DFT results

Ga3TeSeS in Cm, no. 8, isolated sheet, 1-layer slab | HSE06+D3 (remark: doubtful) | electron affinity χ: 3.38 eV
intermetallic Pd3CuZn2 in P4/mmm, no. 123, neutral Va_{Cu} center, 24-atom supercell, elemental reference states | MACE-MPA-0 (machine-learned potential) | E_form: 0.95 eV
Li3LaAs2 (lithium lanthanum arsenide) in P-3m1, no. 164 | HSE | ΔHf: -1.17 eV/atom
Fe10Si (iron silicide), (100) slab, about 10 Å thick, with ruthenium in place of the outermost iron | optPBE-vdW | near-Fermi-level density of states (DOS, window half-width ≈ 0.2 eV): 1.100 states/eV per atom | spin polarization ratio near the Fermi energy: -3.74 % | highest spin magnetic moment among all atomic sites: 2.613 Bohr magnetons
intermetallic Zr5Cu2Al (100) in I4/mmm, no. 139, 4.3 Å thick layer | r²SCAN | near-Fermi-level density of states (DOS, window half-width ≈ 0.2 eV): 1.073 states/eV per atom
ScIn2AlN4 (scandium indium aluminum nitride) in R3m, no. 160, Ge_{Al} center, on 1 of 4 sublattice sites | r2SCAN+rVV10 | calculated max. energy gap near EF: 1.091 eV | calculated energy gap between occupied and unoccupied states: 0.000 eV
Ba2Ni2As2N in P-1 | GGA-PBEsol | near-Fermi-level density of states (DOS, window half-width ≈ 0.4 eV): 0.605 states/eV per atom
Sr2H2BrI in P4mm, Te substituting for I, 1 in 8 | HISS | calculated max. energy gap near EF: 2.876 eV | calculated energy gap between occupied and unoccupied states: 1.706 eV | total magnetization of the cell: 1 Bohr magnetons | highest spin magnetic moment among all atomic sites: 0.657 Bohr magnetons